Computed values

Q: What does DD-PBE0 on HSE06 geometries give for the strontium–strontium complex (Sr_Hf–Sr_Hf) in HfZrO4 (Pc) (polar orthorhombic phase, Hf and Zr in alternate (001) planes, charge -1, spin 1/2, about C1 symmetry, nucleus: Sr with 8 O at 2.22 to 2.70 Å, part of the defect, 2.28 Å from the atom with the most spin) (remark: this charge is never the stable one; the sign means little, as η is near 1)?
A: The quadrupole coupling eQVzz/h of ⁸⁷Sr is 50.5 MHz.

Q: What does PBEsol on HSE06 geometries give for Rh on Ti's site in tetragonal SrTiO3 (I4/mcm) (charge +1, spin 1, about C1 symmetry, nucleus: Sr with 12 O at 2.66 to 2.86 Å, 3.38 Å from the atom with the most spin) (remark: some of the distortion may be the host's own)?
A: The quadrupole coupling eQVzz/h of ⁸⁷Sr is 6.68 MHz and the net spin on the atom (in its Voronoi cell) is 0.004 electrons.